1. Au₂Cs₃P₂Rb in Pm: PBEsol hole mass (harmonic mean over directions) 0.903 m_e, shear modulus (Hill average) 6.88 GPa, Young's modulus (Hill average) 18.49 GPa, Poisson's ratio (Hill average) 0.343, longitudinal speed of sound in a polycrystal 2.194 km/s, transverse speed of sound in a polycrystal 1.072 km/s
2. Mg₅STe₄ in R3m: PBEsol hole mass (harmonic mean over directions) 0.474 m_e
3. CaCdCl₂O₂Pb in Cm: r2SCAN (remark: doubtful) hole mass (harmonic mean over directions) 1.107 m_e
4. S₆Sn₂Te in P-31m: HSE06+D3(BJ) hole mass (harmonic mean over directions) 0.719 m_e, shear modulus (Hill average) 23.28 GPa, Young's modulus (Hill average) 58.43 GPa, elastic constant C11 123.0 GPa, elastic constant C12 39.66 GPa, elastic constant C13 15.59 GPa
5. C₄CdHgN₄S₂Se₂ in C2: AM05 (remark: doubtful) hole mass (harmonic mean over directions) 2.484 m_e
6. KLaSi2O6 in Fm-3m: PBEsol (remark: doubtful) hole mass (harmonic mean over directions) 0.968 m_e
7. RbKSeS in P3m1: PBEsol (remark: doubtful: two programs disagree under PBEsol) hole mass (harmonic mean over directions) 1.791 m_e
8. AgCdCuS₄Sn in I-4: r2SCAN hole mass (harmonic mean over directions) 0.239 m_e, highest zone-centre vibration of the computed cell 335.2 cm⁻¹, energy of mixing from Cu2CdSnS4 and Ag2CdSnS4 in the I-42m structure -1.461 meV/atom
9. Ag₂HgS₄Si in I-42m: r2SCAN hole mass (harmonic mean over directions) 0.936 m_e
10. MgO₂Sr in P4/nmm: MS2 (remark: doubtful) hole mass (harmonic mean over directions) 1.456 m_e
11. GaN₄ScY₂ in Pmmm: r2SCAN+SOC hole mass (harmonic mean over directions) 0.351 m_e
12. LiNbOsSn in F-43m: N12 hole mass (harmonic mean over directions) 0.494 m_e, shear modulus (Hill average) 91.24 GPa, Young's modulus (Hill average) 234.9 GPa, elastic constant C11 269.5 GPa, elastic constant C12 141.3 GPa